First-principles data

DFT (PBE) predicts that FeMnPt (space group Fmm2, orthorhombic) (-3% uniaxial strain along [001]) has a net spin moment of 0.00 Bohr magnetons per atom.

PW91 gives O3PbRu (space group Pm-3m, cubic) a net spin moment of 0.25 Bohr magnetons per atom.

DFT-LDA predicts that Se3Te5V2W2 (space group P3m1, trigonal) (on the lattice of W2Mo2Se3Te5) has a net spin moment of 0.12 Bohr magnetons per atom.

PBE+U gives Cr3HfO12Sr4 (space group Cmmm, orthorhombic) a net spin moment of 0.10 Bohr magnetons per atom.

optB88-vdW predicts that CoFe2Ni2Pt3 (space group Pmmm, orthorhombic) has a net spin moment of 1.25 Bohr magnetons per atom.

r2SCAN meta-GGA predicts that As2Fe4O9 (space group P21/c, monoclinic) has a net spin moment of 0.00 Bohr magnetons per atom.

DFT (PBE) predicts that Cr13Ga7In6 (space group R-3m, rhombohedral) has a net spin moment of 0.06 Bohr magnetons per atom.

MS2 gives Ca2Cl2CrO2 (space group I4/mmm, tetragonal) (remark: not the ground state) a net spin moment of 0.57 Bohr magnetons per atom.

DFT (PBE) gives Ga4Mn (space group Im-3m, cubic) (+3% uniaxial strain along [111]) a net spin moment of 0.00 Bohr magnetons per atom.

DFT (PBE) predicts that iron (space group I4/mmm, tetragonal) (+1.6% uniaxial strain along [100]) has a net spin moment of 0.00 Bohr magnetons per atom. When Fe (bct, I4/mmm) is measured, the saturation moment per atom is 2.2 μB (40 K, 0.8 nm film on MgO(001), Au capped, polarised neutron reflection).

DFT-LDA predicts that NiIrCl6 (space group C2) (-4.5% uniaxial strain along [100], other dimensions held) has a net spin moment of 0.13 Bohr magnetons per atom.

DFT (PBEsol) gives Co2NiPd (space group P-6m2, hexagonal) a net spin moment of 1.15 Bohr magnetons per atom.

PBE+U gives Li3NaO12V4 (space group C2, monoclinic) a net spin moment of 0.00 Bohr magnetons per atom.

DFT (PBE) predicts that rhombohedral lanthanum orthoferrite (space group R-3c, rhombohedral) (spins ferromagnetic) has a net spin moment of 0.66 Bohr magnetons per atom. Measurements on LaFeO3 (orthorhombic perovskite, Pnma) find a saturation moment per atom of 0.0088 μB (single crystal, in a saturating field, weak ferromagnetic moment of canted antiferromagnet, bulk).

WC gives Re2Se3Te (space group P3m1, trigonal) (on the lattice of W2Se3Te) a net spin moment of 0.04 Bohr magnetons per atom.

DFT (PBEsol) predicts that Pt2Pd2GeNi (space group Pmmm) has a net spin moment of 0.17 Bohr magnetons per atom.